{"compound": "monoclinic In3GaTe3Se", "space_group": "No. 6", "method": "rev-vdW-DF2", "In3GaSe4–In3GaTe4 mixing energy (R3m endmembers as reference) [meV/atom]": 15.59}